Computed values

According to r2SCAN molecular dynamics, the recoil ejection of ZnCl from the surface of clean amorphous InGaZnO4 after addition of HCl at 7.7 nm⁻² (kick along the outward normal to the group ZnCl as a whole with ligands that it shared with its neighbours, which has 1 Zn-O, 2 Zn-Cl and 1 Cl-Zn bonds to the surface and whose Zn lies 0.91 Å below the highest atom, 1.16 nm² cell at 0 K) (remark: not checked against measurements; may be off, as the trajectory didn't conserve energy well; a learned potential made the glass) has an outward kinetic energy left to the ZnCl2 once it has escaped (estimated after a recoil of 5.208 eV) of 0.09 eV.